First-principles data

| formula | case | theory | remark | log10 of the desorption rate constant in s⁻¹ (200 °C) | log10 of the desorption rate constant in s⁻¹ (300 °C) | log10 of the desorption rate constant in s⁻¹ (400 °C) |
|---|---|---|---|---|---|---|
| BH2F adsorbate on Mo(111) | - | detailed balance with unit sticking on r2SCAN+rVV10//rev-vdW-DF2 | the same calculation in rev-vdW-DF2 missed its lab check on binding energies | -6.8 | -2.7 | 0.2 |
| I* on Ru(0001) | - | detailed balance with unit sticking on optB88-vdW//rev-vdW-DF2 | the same calculation in rev-vdW-DF2 missed its lab check on binding energies | -23.8 | -17.2 | -12.5 |
| MoF3 adsorbed on Si-terminated t-MoSi2(112) | - | detailed balance with unit sticking on r2SCAN+rVV10//rev-vdW-DF2 | the same calculation in rev-vdW-DF2 missed its lab check on binding energies | -17.8 | -11.5 | -7.1 |
| Ir(MeCp)(cod) adsorbed on Ir(111) | cod: 1,5-cyclooctadiene | detailed balance with unit sticking on r2SCAN+rVV10//rev-vdW-DF2 | the same calculation in rev-vdW-DF2 missed its lab check on binding energies | 0.3 | 3.4 | 5.6 |